formula, symmetry, functional, result
GeTe2, Fdd2, r²SCAN+rVV10, electron effective mass along a 0.68 m_0; b-axis electron effective mass 0.92 m_0; me* along c 1.6 m_0
Sr5Al2Si2N8, "Pbcn, no. 60", r2SCAN, electron effective mass along a 1.3 m_0; me* along c 1.6 m_0; b-axis electron effective mass 1.8 m_0
C17H13ClO6, "P-1, no. 2", r²SCAN+rVV10, electron effective mass at 25° from [1−10] 4.3 m_0; electron effective mass m* along a direction tilted 28° from the reciprocal axis a* 5.6 m_0; electron effective mass at 6° from [011] 10 m_0
Ca2Mo3O8, P-1, r²SCAN+U, electron effective mass me* (5° off the b-axis) 8.5 m_0; electron effective mass at 23° from [10−1] 40 m_0
Ca2GaIrO6, C2/m, r2SCAN, electron effective mass m* along a direction tilted 13° from the reciprocal axis a* 3.2 m_0; electron effective mass at 13° from the c axis 4.6 m_0; b-axis electron effective mass 5.0 m_0
C23H16O, "P-1, no. 2", r²SCAN+rVV10, electron effective mass at 6° from [01−1] 14 m_0; electron effective mass at 22° from [111] 39 m_0
Na3Ga(SO4)3, "R-3, no. 148", r2SCAN, effective mass of conduction electrons within the a–b plane 0.80 m_0; me* along c 0.52 m_0
Pb4GeS5, "I4, no. 79", r²SCAN+rVV10, effective mass of conduction electrons within the a–b plane 0.26 m_0; me* along c 0.30 m_0
SiAsSe, "Pnna, no. 52", r²SCAN+rVV10, electron effective mass along a 0.59 m_0; b-axis electron effective mass 1.3 m_0; me* along c 2.4 m_0
hexagonal Y(OH)3, P63/m, r2SCAN, effective mass of conduction electrons within the a–b plane 0.65 m_0; me* along c 0.59 m_0
Ag2Zr3OF12, "R-3m, no. 166", r2SCAN, effective mass of conduction electrons within the a–b plane 1.0 m_0; me* along c 0.80 m_0
TlPbPrBr6, "P-31c, no. 163", r²SCAN+rVV10, effective mass of conduction electrons within the a–b plane 3.9 m_0; me* along c 1.9 m_0
CsTi2Cl7, P2/c, r²SCAN+U+rVV10, effective electron mass at 8° to the ab-plane normal 4.7 m_0; electron effective mass along a direction 8° from [100] 25 m_0; b-axis electron effective mass 32 m_0
Lu3(SeO3)4F, "P6_3, no. 173", r2SCAN, effective mass of conduction electrons within the a–b plane 6.8 m_0; me* along c 6.8 m_0
C22H24N2O18, "P-1, no. 2", r²SCAN+rVV10, electron effective mass me* (3° off the b-axis) 1.6 m_0; electron effective mass m* along a direction tilted 12° from the reciprocal axis a* 23 m_0
ScOsO4, "P2_1/c, no. 14", r2SCAN, b-axis electron effective mass 1.4 m_0; electron effective mass at 2° from the c axis 1.5 m_0; electron effective mass m* along a direction tilted 2° from the reciprocal axis a* 12 m_0